DFT results

According to r²SCAN, a substitutional O impurity at the N site in cubic BN (total magnetization (μB): 1 for q = 0, 0 for q = -1) (remark: one charge is never the lowest (negative U); this method missed its lab check) has an ε(-/0) − Ev of 4.87 eV and an Ec − ε(-/0) of 0.12 eV.

According to optB88-vdW//rev-vdW-DF2, adsorbed HCl on the Si-terminated (011) surface of MnP-type RhSi (axis convention b < a < c) (remark: the same calculation in rev-vdW-DF2 missed its lab check on binding energies) has a Gibbs adsorption energy within the harmonic approximation at 200 °C and 10 Pa of 0.59 eV, a Gibbs adsorption energy within the harmonic approximation at 300 °C and 10 Pa of 0.79 eV and a Gibbs adsorption energy within the harmonic approximation at 400 °C and 10 Pa of 0.98 eV.

According to r2SCAN+rVV10, anatase TiO2 with 2 Sc for Ti and 1 W for Ti in 16 formula units (lowest arrangement found, stress-free, space group P-4m2) (remark: not checked against measurements; functionals give different space groups) has an average Ti–ligand bond length of 1.947 Å, a shortest Ti–X bond (X = any bonded atom) of 1.902 Å, an effective coordination number (ECN) of titanium of 5.9, a Δr_max(Ti) from the ideal site of 0.13 Å, an average Sc–ligand bond length of 2.056 Å and a shortest Sc–X bond (X = any bonded atom) of 2.018 Å.

At the r2SCAN+rVV10 level, a free-standing (100) film of 6 cation layers cut from rutile (P42/mnm) GeO2 (bare) (remark: not checked against measurements; the k-mesh can miss a band edge) shows an ionization energy averaged over both surfaces of 8.76 eV, a mean electron affinity of the two faces of 5.99 eV and a calculated bandgap (counting any surface states) of 2.77 eV.

According to DD-RSH-CAM, P at an interstitial site in α-Si3N4 (remark: a lower state may be missing; a charge may not be stable; an unsure finite-size correction; the carriers may be the host's own; this method missed its lab check) has an ε(5-/3-) − Ev of 7.13 eV and an Ec − ε(5-/3-) of 0.12 eV.

According to r2SCAN on r2SCAN+rVV10 geometries, the reaction Si-C + HF → Si-F + H-C of one molecule with one Si-C bond in a-SiC:H with 42 at.% H (modeled as Si40C44H60) (at one 1.91 Å bond picked for a low product, with the attacked Si bonded to 1 H and 3 C, and the leaving C to 1 H and 3 Si at angles of 101°, 103° and 131° to the bond) (remark: barely checked against measurements; the glass is a bond-switching model; probably about 0.2 eV too low, to judge by coupled cluster on molecules) has a transition-state energy relative to the gas-phase molecule and pristine glass of 1.29 eV and an ETS − E(lowest state of the molecule beside the bond) of 1.45 eV.

At the r²SCAN level, a Ga atom (bonded to 4 O; 3.79 Å from the defect) at an O vacancy holding two H (charge 0; as two H on metals; the missing O was bonded to 1 In, 1 Ga and 1 Zn; nearest metals Ga at 1.9 Å, Zn at 2.3 Å, In at 2.5 Å, Ga at 2.8 Å and Ga at 3.1 Å) in amorphous InGaZnO4 (remark: not checked against measurements; a learned potential made the glass; includes a lasting rearrangement of the glass; with the core hole its sign may differ) shows an initial-state Ga 1s core-level binding energy shift relative to the Ga average in the defect-free film of -0.05 eV and a change in the atom's initial-state Ga 1s binding energy on introducing the defect of -0.11 eV.

According to RPBE//rev-vdW-DF2, cyclo[CH(O)CH2CH2CHCHCH]* + * → cyclo[CH(O)CH2CHCHCHCH]* + H* over Ru(10-15) has a reaction barrier measured from the adsorbed reactant of 0.31 eV.

According to PBEsol + SOC + Landauer transport, the rock-salt TaC(001) / fcc Rh(111) junction (listed from the bottom up, matched at 3:5 surface cells, strained by up to 2.2%, each crystal's close-packed rows turned from the last one's by 14°) (remark: the same calculation in r2SCAN missed its lab check on sharp joins of pure metals; an idealized interface) has an area-specific resistance of 1.31 fΩ m², an average electron reflection probability R from the lower TaC side of 48.4 %, an average reflection probability R for electrons incident from the upper Rh side of 78.0 % and a ballistic Landauer conductance per unit area of 0.4805 ×10¹⁵ S/m².

According to ωB97M-V//ωB97X-D3(BJ), dissociative ionization of gas-phase HfF3 by electron impact to give HfF2⁺ + F + 2e⁻ (remark: not checked against measurements) has a thermochemical threshold at 0 K of 14.35 eV.

According to r2SCAN+rVV10, the reaction Si-C + HF → Si-F + H-C of one molecule with one Si-C bond in H-free a-SiO_xC_y with 9 at.% C (cell composition Si42C10O64) (at one 1.98 Å bond picked for a low product, with the attacked Si bonded to 3 O and 1 C, and the leaving C to 4 Si at angles of 108°, 108° and 120° to the bond, at the transition state) (remark: the glass is a bond-switching model) has a wavenumber of the imaginary mode with the remaining glass immobilised of 213 cm-1, a distance of the departing carbon atom from the attacked silicon atom of 2.32 Å, a distance between the attacked Si and the F of the molecule of 2.17 Å, a distance between the attacking molecule's fluorine and the transferring hydrogen of 1.02 Å and a C(leaving)–H(transferred) distance of 1.53 Å.

At the scalar-relativistic r2SCAN level, an isolated neutral Al–Sr atom pair (lowest-lying electronic state obtained) shows a HOMO energy at 0.2 Å of -2.74 eV, a HOMO energy at 0.25 Å of -5.06 eV, a HOMO energy at 0.3 Å of -5.02 eV, a HOMO energy at 0.35 Å of -4.52 eV, a HOMO energy at 0.4 Å of -3.41 eV and a HOMO energy at 0.45 Å of -2.68 eV.